Sn–O bond scission in Sn(OH)₃-OSn(OH)₃, a molecular model of SnO₂, via acidic hydrolysis with H₃O⁺ in water (hydrolysis reaction, 3 additional explicit waters, etchant concentration 1 mol/L) was studied in PBE0-D3(BJ)/SMD//B3LYP-D4 (remark: this method missed its lab check; the metal has fewer neighbors than in many solids, so may react far more easily than its film; the metal may hold too few waters; ωB97M-V's barriers on metals are below measured ones; forms with a further bridge, which can be much lower, were left out), where its Gibbs free energy barrier at 25 °C (largest rise from the reactants or any preceding minimum) equals 43.3 kJ mol⁻¹ and its log10 of the pseudo-first-order Eyring rate constant per bond in s⁻¹ at 25 °C and 1 mol/L etchant equals 5.2.

the reaction of H₃PO₄ with GeCl₃–OGeH₃ (model compound for GeO₂) that cleaves the Ge–O linkage in aqueous solution (3 additional explicit water molecules, 1 M etchant, associative mechanism) was studied in ωB97M-V/C-PCM//B3LYP-D4 (remark: this method missed its lab check), where its Gibbs free energy barrier at 25 °C (largest rise from the reactants or any preceding minimum) equals 56.1 kJ mol⁻¹ and its log10 of the pseudo-first-order Eyring rate constant per bond in s⁻¹ at 25 °C and 1 mol/L etchant equals 3.0.